KNaCmF₆ in #147 was studied in r²SCAN, where its calculated electronic band gap E_g with SOC included equals 0.27 eV. Within r²SCAN, Ru₃TiZr₂ in #123 is found to have a 4d orbital population per Zr atom (occupied states) of 2.9, an E_F-referenced center of mass of the occupied Zr 4d partial DOS of -3.00 eV, a 3d orbital population per Ti atom (occupied states) of 2.7, an E_F-referenced center of mass of the occupied Ti 3d partial DOS of -2.66 eV, a 4d orbital population per Ru atom (occupied states) of 7.4 and an E_F-referenced center of mass of the occupied Ru 4d partial DOS of -2.87 eV. TbSm₃K₄Te₈ in #166 was studied in r²SCAN+rVV10, where its electron DOS mass m_de equals 1.0 mₑ, its 300 K effective density of conduction-band states N_C equals 2.7e+19 cm^-3, its energy difference between the first and second conduction bands equals 0.01 eV, its hole effective mass m_p* equals 0.52 mₑ, its valence-band density-of-states effective mass equals 1.0 mₑ and its N_V (300 K) equals 2.5e+19 cm^-3. TbPt2Si in Pnma was studied in r²SCAN, where its unscreened Drude plasma energy equals 2.77 eV, its smallest eigenvalue of the unscreened plasma frequency tensor equals 2.33 eV, its energy of the lowest-lying plasmon equals 18.14 eV, its total solar absorptance of an opaque surface equals 48 %, its luminous transmittance T_lum for a 10 nm thin film equals 22 % and its width of the hyperbolic region equals 0.00 eV. Within r²SCAN, Sn₂AgPdLa in #129 is found to have a stiffness coefficient c11 of 134 GPa, a stiffness coefficient c12 of 48.3 GPa, a stiffness coefficient c13 of 76.8 GPa, a stiffness coefficient c33 of 118 GPa, a stiffness coefficient c44 of 34.6 GPa and a stiffness coefficient c66 of 29.8 GPa. Zn₅Pt₅Y₂ in #47 was studied in r²SCAN, where its volume equals 17 Å3/atom. LiNaKPS₄ in #82 was studied in r²SCAN, where its modulus of elasticity in shear equals 14.7 GPa, its Young's modulus E equals 37.7 GPa, its Poisson ratio (ν) equals 0.28, its density equals 2.07 g cm⁻³, its bulk modulus of elasticity equals 27.5 GPa and its universal elastic anisotropy (A_U) equals 0.35. Within r²SCAN, CaCN₂ in #62 is found to have a stiffness coefficient c11 of 116 GPa, a stiffness coefficient c12 of 34.3 GPa, a stiffness coefficient c13 of 57.1 GPa, a stiffness coefficient c22 of 105 GPa, a stiffness coefficient c23 of 42.7 GPa and a stiffness coefficient c33 of 100 GPa.